## tetragonal KNa₂BP₂ in I4/mmm
HSE06 results
calculated electronic band gap: 2.50 eV

## hexagonal LaF₃ in P6₃/mmc
r²SCAN+rVV10 results
ρ: 5.99 g/cm3
decomposition energy (negative if stable): 19 meV per atom
energy of cohesion: 6.26 eV atom⁻¹
lab value: LaF3 (P-3c1): cohesive energy 6.13 eV per atom (heats of formation); LaF3 (hexagonal, P-3c1): density 5.94 g/cm³

## CuNi2O3 in C2/m
r²SCAN+U results
E_f: -1.07 eV atom⁻¹

## orthorhombic ordered InCr₃Se₂.₅S₃.₅ in Imm2
r2SCAN results
calculated electronic band gap: 0.67 eV

## KFeCoAs2 in P21/m
r2SCAN results
magnetic moment per atom: 0.00 μ_B/atom

## Cs3MnO2(SeO3) in P-1
PBE+U results
magnetic moment per atom: 0.00 μ_B/atom

## monoclinic CoF₃ in P2₁/c
r²SCAN+U results
E_f: -2.10 eV atom⁻¹
lab value: CoF3 (R-3c): formation enthalpy -811.2 kJ/mol (298 K)

## triclinic CaWMoO₇ in P1
r2SCAN results
ρ: 4.45 g/cm3
energy of cohesion: 6.04 eV atom⁻¹